With DFT-r2SCAN, we obtain for V₁₂Al₃As (Pmmm) a mean atoms-in-molecules (AIM) charge on V of 0.23 e, a mean atoms-in-molecules (AIM) charge on Al of -0.41 e and a mean atoms-in-molecules (AIM) charge on As of -1.51 e.

With DFT-r2SCAN, we obtain for Y₆AgSi₂S₁₄ (P1) a mean atoms-in-molecules (AIM) charge on Ag of 0.48 e, a mean atoms-in-molecules (AIM) charge on Y of 2.05 e, a mean atoms-in-molecules (AIM) charge on Si of 2.72 e and a mean atoms-in-molecules (AIM) charge on S of -1.30 e.

Calculations on BaCaZr₈(PO₄)₁₂ (P1̄) with DFT-r2SCAN yield a mean atoms-in-molecules (AIM) charge on Ba of 1.71 e, a mean atoms-in-molecules (AIM) charge on Ca of 1.72 e, a mean atoms-in-molecules (AIM) charge on Zr of 2.82 e, a mean atoms-in-molecules (AIM) charge on P of 3.91 e and a mean atoms-in-molecules (AIM) charge on O of -1.52 e.

With r²SCAN+rVV10, we obtain for C6H12Cl4N2O2Sn (P-1) a mean atoms-in-molecules (AIM) charge on N of -1.33 e, a mean atoms-in-molecules (AIM) charge on H of 0.21 e, a mean atoms-in-molecules (AIM) charge on Sn of 2.10 e, a mean atoms-in-molecules (AIM) charge on C of 0.46 e, a mean atoms-in-molecules (AIM) charge on O of -1.27 e and a mean atoms-in-molecules (AIM) charge on Cl of -0.56 e.

With DFT-r2SCAN, we obtain for MgZrPd₂Ga₂ (P3̄m1) a mean atoms-in-molecules (AIM) charge on Mg of 1.60 e, a mean atoms-in-molecules (AIM) charge on Zr of 1.54 e, a mean atoms-in-molecules (AIM) charge on Pd of -1.34 e and a mean atoms-in-molecules (AIM) charge on Ga of -0.24 e.

Calculations on C12H14N4O4 (P-1) with r²SCAN+rVV10 yield a mean atoms-in-molecules (AIM) charge on C of 0.17 e, a mean atoms-in-molecules (AIM) charge on H of 0.08 e, a mean atoms-in-molecules (AIM) charge on O of -0.51 e and a mean atoms-in-molecules (AIM) charge on N of -0.27 e.

Calculations on calcium copper selenite (C2/c) with r²SCAN+U yield a mean atoms-in-molecules (AIM) charge on Ca of 1.68 e, a mean atoms-in-molecules (AIM) charge on Cu of 1.18 e, a mean atoms-in-molecules (AIM) charge on Se of 2.03 e and a mean atoms-in-molecules (AIM) charge on O of -1.15 e.

With r²SCAN+rVV10, we obtain for aluminum thiophosphate (P222) a mean atoms-in-molecules (AIM) charge on Al of 2.36 e, a mean atoms-in-molecules (AIM) charge on P of 1.48 e and a mean atoms-in-molecules (AIM) charge on S of -0.96 e.